First-principles data

- NiZrGe (Pnma, no. 62): r2SCAN ρ_calc 7.93 g/cm^3, decomposition energy (negative if stable) 34 meV atom⁻¹, cohesive energy E_c 5.55 eV per atom, total density of states (TDOS) at E_F 0.17 per eV per atom
- Y2SrSe3 (P-3m1, no. 164): r2SCAN mean atomic volume 25.9 Å³/atom
- GaSiO3 (P-31m, no. 162): r2SCAN+rVV10 energy of the next band above the CBM at the same k-point, relative to the CBM 2.06 eV, minimum VB1–VB2 splitting over states near the VBM 1.31 eV, lowest hole effective mass in any crystal direction 0.30 m₀, maximum eigenvalue of the hole effective-mass tensor 1.61 m₀, energy separation between the VBM and the opposite-spin valence band edge 0.00 eV, vertical energy spacing from the valence band edge to the next band below 1.50 eV
- In(IO3)2(OH)·H2O (P-1): DD-r2SCANH with spin-orbit coupling computed electronic band gap 6.28 eV
- Ag2KSbS4 (I-42m, no. 121): r2SCAN+rVV10 ΔH_f -0.48 eV per atom
- AgZn2GaO4 (I-42m): a fit to the RPA's screening (on r2SCAN's bands) inverse screening radius 1.38 Å⁻¹
- Zr7AlN8 (Fm-3m, no. 225): r2SCAN ρ_calc 6.92 g/cm^3, decomposition energy (negative if stable) 132 meV atom⁻¹, cohesive energy E_c 6.89 eV per atom, total density of states (TDOS) at E_F 0.29 per eV per atom
- BiTa7O19 (P-6c2), (10-12) surface: r2SCAN surface energy 1.22 J m⁻²
- Sr3MnTi2O9 (P4/mmm): r2SCAN ρ_calc 5.32 g/cm^3, decomposition energy (negative if stable) 16 meV atom⁻¹, cohesive energy E_c 6.07 eV per atom
- W3MnB4 (Pmm2): r2SCAN maximum local magnetic moment 2.52 μB, μ_0M 0.39 T, absolute spin polarisation at the Fermi level 10 %, min(E_non-FM) − E_FM 7 meV per magnetic atom
- InTaSe2 (P-6m2): r2SCAN+rVV10 (remark: with most of the surface rearranged) crystal elongation from the Wulff construction 1, flatness of the Wulff polyhedron 1.91, ⟨γ⟩_Wulff 0.614 J m⁻², energy of formation of a 5 nm nanocrystal -0.623 eV per atom
- Ga6PtRu5(123) surface (Immm, no. 71): RPBE surface energy 1.43 J m⁻²
- TiSc3N4 (Cmmm, no. 65), N_i: r2SCAN binding energy of a single interstitial N atom -3.06 eV, ΔV_rel(N_i) 12.6 Å3, change in total magnetic moment of the cell on adding one N atom 0.46 μB
- AuLa2P2O (C2/m, no. 12): r2SCAN net magnetic moment μ 0.00 μ_B/atom
- WCd24Hg7Te32 (P222, no. 16): r2SCAN+rVV10 mean atomic volume 34.5 Å³/atom
- GePN3 (P2_1, no. 4): HSE06 computed electronic band gap 5.49 eV
- Al3Mn (I4/mmm, no. 139), no spin: r2SCAN ρ_calc 4.16 g/cm^3, cohesive energy E_c 3.52 eV per atom, total density of states (TDOS) at E_F 1.255 per eV per atom [measured: Al3Mn (phase not stated): density 3.896 g/cm³ (X-ray)]
- Ni5Ge3(010) surface (C2/c, no. 15), no spin: r2SCAN surface energy 1.63 J m⁻²
- AcTe (Fm-3m, no. 225): r2SCAN+rVV10 ρ_calc 7.92 g/cm^3, decomposition energy (negative if stable) -104 meV atom⁻¹, cohesive energy E_c 4.91 eV per atom, total density of states (TDOS) at E_F 0.62 per eV per atom
- ordered Sr0.25Ca0.75O (Pm-3m, no. 221): r2SCAN+U ΔSCF, scaled to measurement estimated E_abs (Ce³⁺, lowest 4f→5d) 2.67 eV
- Mo4AlMg3N8 (P6_3/mmc, no. 194): r2SCAN ΔH_f -0.98 eV per atom
- Ta3O8(101) surface (Pmma, no. 51): r2SCAN surface energy 0.75 J m⁻²
- Al4Rh5Fe (P4/mmm, no. 123): r2SCAN ρ_calc 8.51 g/cm^3, decomposition energy (negative if stable) 10 meV atom⁻¹, cohesive energy E_c 5.61 eV per atom, total density of states (TDOS) at E_F 0.27 per eV per atom
- SnTiO4 (Cmmm, no. 65): r2SCAN+rVV10 ΔH_f -2.64 eV per atom
- Fe4SmLa3O12 (Pm, no. 6): r2SCAN+U, with HSE06's ε∞ highest Γ-point phonon frequency including LO–TO splitting 663 cm-1
- zircon-type scandium vanadate, gap: HSE06: the Bethe-Salpeter equation (on r2SCAN's bands, from HSE06's gap) first optically allowed excitonic transition energy (using the HSE06 bandgap) 3.75 eV
- Sc2Zr3N4 (P-3m1), dilute Au solute: r2SCAN solution energy of Au on the Zr site 1.45 eV, solution energy of Au on the Zr site at saturation 2.90 eV, ΔV per Au-for-Zr substitution 0.0 Å3
- V47HfN24 (Cm, no. 8): r2SCAN rigidity modulus 150 GPa, Young's modulus (Y) 382 GPa
- Zn2IrCe (Cmcm, no. 63): r2SCAN rigidity modulus 42 GPa, Young's modulus (Y) 112 GPa
- cesium hexafluorohafnate (Cs2HfF6) (P-3m1, no. 164): HSE06 computed electronic band gap 9.38 eV
- InAg2BS4 (I-4, no. 82): r2SCAN (remark: no self-trapped carrier was found) E_ST (hole) 0.00 eV
- FeSb3O7 (P2_1, no. 4): r2SCAN+rVV10 net magnetic moment μ 0.00 μ_B/atom